First-principles data

At the DFT-r2SCAN level, tetragonal MnAl$_{3}$(213) [I4/mmm, no. 139] shows an E$_{surf}$ of 1.2 J/m².
According to DFT-r2SCAN, orthorhombic Pd$_{7}$Se$_{4}$ [P2$_{1}$2$_{1}$2, no. 18] has an energy of the top of the occupied d states of -1.08 eV.